Relaxed structures from a DFT study of the aqueous cleavage of the Si-B bond of SiH2(OH)-BH3⁻ (a cluster model of boron-doped silicon) by NH2O⁻; 3 further explicit waters

They can include metastable forms and fragments. Learned potentials proposed many of the starting structures.

The reactants' complex (1 B, 14 H, 1 N, 5 O and 1 Si atoms, charge -2, singlet), relaxed in B3LYP-D4 in a continuum of water:
22
pbc="F F F"
O -0.314 0.176 0.405
Si -0.774 1.297 1.529
B 0.485 2.824 1.852
O -0.964 -2.27 0.715
N -0.589 -2.95 -0.483
O 0.958 -1.58 -2.396
O -1.248 0.36 -2.061
O 2.069 0.247 -0.567
H -0.694 -1.285 0.578
H -2.167 1.773 1.136
H -1.107 0.536 2.807
H 1.576 2.405 2.272
H -0.02 3.581 2.699
H 0.666 3.456 0.797
H -0.081 -3.787 -0.182
H -1.458 -3.295 -0.904
H 0.416 -2.069 -1.718
H 1.456 -0.925 -1.856
H -0.612 -0.252 -2.476
H -0.947 0.344 -1.101
H 2.213 1.144 -0.902
H 1.137 0.269 -0.143

The products' complex (1 B, 14 H, 1 N, 5 O and 1 Si atoms, charge -2, singlet), relaxed in B3LYP-D4 in a continuum of water:
22
pbc="F F F"
O -1.612 0.481 0.549
Si -1.891 -0.307 1.902
B 1.146 1.422 -2.925
O -0.598 -0.285 3.002
N 0.597 -0.927 2.52
O 0.664 1.894 0.419
O -0.853 -0.904 -1.564
O 0.706 -2.497 0.124
H 0.964 1.783 -0.503
H -2.209 -1.747 1.669
H -2.944 0.293 2.769
H 1.02 0.217 -3.196
H 0.047 1.899 -2.615
H 1.598 2.016 -3.913
H 1.276 -0.169 2.391
H 0.937 -1.472 3.317
H 0.19 -1.976 -0.534
H -0.187 1.375 0.472
H -1.162 -0.35 -0.783
H -0.263 -0.321 -2.08
H 0.633 -1.966 0.956
H 1.94 1.538 -1.978

An intermediate (1 B, 14 H, 1 N, 5 O and 1 Si atoms, charge -2, singlet), relaxed in B3LYP-D4 in a continuum of water:
22
pbc="F F F"
O -1.047 -0.757 -0.071
Si -0.187 -1.292 1.142
B -0.787 -3.099 2.709
O 0.589 2.905 -1.059
N 0.484 2.494 -2.431
O 0.311 -0.272 -2.401
O -1.613 1.926 0.008
O 2.144 1.078 -0.111
H -1.206 -2.444 1.662
H 1.073 -1.981 0.781
H -0.007 -0.349 2.27
H 0.316 -2.7 3.042
H -1.663 -2.833 3.513
H -0.781 -4.236 2.271
H -0.331 2.974 -2.831
H 1.286 2.895 -2.933
H -0.189 -0.457 -1.566
H 0.363 0.73 -2.456
H -1.448 0.951 0
H -0.769 2.318 -0.387
H 1.94 0.329 -0.691
H 1.525 1.821 -0.461
